{"formula": "BaAu3Ge (barium gold germanide)", "sg": "P4/nmm", "xc": "r²SCAN", "remark": "metallic, and in good metals electrons carry most of the heat", "Pugh's ratio B/G": 3.27, "P-wave velocity V_P [km/s]": 3.02, "transverse acoustic velocity [km/s]": 1.41, "average acoustic velocity [km/s]": 1.59, "characteristic Debye temperature Θ [K]": 165, "lower limit of lattice thermal conductivity [W/(m·K)]": 0.40}
{"formula": "MgPt6Sb", "sg": "P4/mmm", "xc": "r²SCAN", "remark": "metallic, and in good metals electrons carry most of the heat", "Pugh's ratio B/G": 2.97, "P-wave velocity V_P [km/s]": 4.24, "transverse acoustic velocity [km/s]": 2.04, "average acoustic velocity [km/s]": 2.30, "characteristic Debye temperature Θ [K]": 272, "lower limit of lattice thermal conductivity [W/(m·K)]": 0.74}
{"formula": "Ti3CoIr2GaAl2", "sg": "Amm2", "xc": "r²SCAN", "remark": "metallic, and in good metals electrons carry most of the heat", "Pugh's ratio B/G": 2.12, "P-wave velocity V_P [km/s]": 5.80, "transverse acoustic velocity [km/s]": 3.12, "average acoustic velocity [km/s]": 3.49, "characteristic Debye temperature Θ [K]": 425, "lower limit of lattice thermal conductivity [W/(m·K)]": 1.1}
{"formula": "Sr3TeO6", "sg": "R-3", "xc": "r²SCAN", "Pugh's ratio B/G": 2.62, "P-wave velocity V_P [km/s]": 5.43, "transverse acoustic velocity [km/s]": 2.73, "average acoustic velocity [km/s]": 3.06, "characteristic Debye temperature Θ [K]": 360, "lower limit of lattice thermal conductivity [W/(m·K)]": 0.95}
{"formula": "Y2Pt3AgGe4 (yttrium platinum silver germanide)", "sg": "P-4m2", "xc": "r²SCAN", "remark": "metallic, and in good metals electrons carry most of the heat", "Pugh's ratio B/G": 4.09, "P-wave velocity V_P [km/s]": 4.14, "transverse acoustic velocity [km/s]": 1.78, "average acoustic velocity [km/s]": 2.01, "characteristic Debye temperature Θ [K]": 225, "lower limit of lattice thermal conductivity [W/(m·K)]": 0.61}
{"formula": "intermetallic DyMgAg", "sg": "P-62m", "xc": "r²SCAN", "remark": "metallic, and in good metals electrons carry most of the heat", "Pugh's ratio B/G": 3.32, "P-wave velocity V_P [km/s]": 3.55, "transverse acoustic velocity [km/s]": 1.64, "average acoustic velocity [km/s]": 1.85, "characteristic Debye temperature Θ [K]": 193, "lower limit of lattice thermal conductivity [W/(m·K)]": 0.47}
{"formula": "Rb3TcH8 (rubidium technetium hydride)", "sg": "I-42m", "xc": "r²SCAN", "Pugh's ratio B/G": 2.09, "P-wave velocity V_P [km/s]": 3.43, "transverse acoustic velocity [km/s]": 1.86, "average acoustic velocity [km/s]": 2.07, "characteristic Debye temperature Θ [K]": 251, "lower limit of lattice thermal conductivity [W/(m·K)]": 0.66}
{"formula": "intermetallic Mg3RuAg2In3", "sg": "P-62m", "xc": "r²SCAN", "remark": "metallic, and in good metals electrons carry most of the heat", "Pugh's ratio B/G": 2.49, "P-wave velocity V_P [km/s]": 4.14, "transverse acoustic velocity [km/s]": 2.12, "average acoustic velocity [km/s]": 2.37, "characteristic Debye temperature Θ [K]": 262, "lower limit of lattice thermal conductivity [W/(m·K)]": 0.64}
{"formula": "intermetallic Cr3MnPt12", "sg": "P4/mmm", "xc": "r²SCAN", "remark": "metallic, and in good metals electrons carry most of the heat", "Pugh's ratio B/G": 2.52, "P-wave velocity V_P [km/s]": 4.48, "transverse acoustic velocity [km/s]": 2.28, "average acoustic velocity [km/s]": 2.56, "characteristic Debye temperature Θ [K]": 310, "lower limit of lattice thermal conductivity [W/(m·K)]": 0.83}
{"formula": "LiBa2Al(CN2)4", "sg": "P212121", "xc": "r²SCAN", "Pugh's ratio B/G": 2.33, "P-wave velocity V_P [km/s]": 4.76, "transverse acoustic velocity [km/s]": 2.49, "average acoustic velocity [km/s]": 2.78, "characteristic Debye temperature Θ [K]": 335, "lower limit of lattice thermal conductivity [W/(m·K)]": 0.89}
{"formula": "intermetallic V6CrGa", "sg": "Pm-3", "xc": "r²SCAN", "remark": "metallic, and in good metals electrons carry most of the heat", "Pugh's ratio B/G": 1.90, "P-wave velocity V_P [km/s]": 6.58, "transverse acoustic velocity [km/s]": 3.66, "average acoustic velocity [km/s]": 4.08, "characteristic Debye temperature Θ [K]": 513, "lower limit of lattice thermal conductivity [W/(m·K)]": 1.4}
{"formula": "intermetallic La3Tl", "sg": "Pm-3m", "xc": "r²SCAN", "remark": "metallic, and in good metals electrons carry most of the heat", "Pugh's ratio B/G": 1.65, "P-wave velocity V_P [km/s]": 2.89, "transverse acoustic velocity [km/s]": 1.67, "average acoustic velocity [km/s]": 1.86, "characteristic Debye temperature Θ [K]": 173, "lower limit of lattice thermal conductivity [W/(m·K)]": 0.34}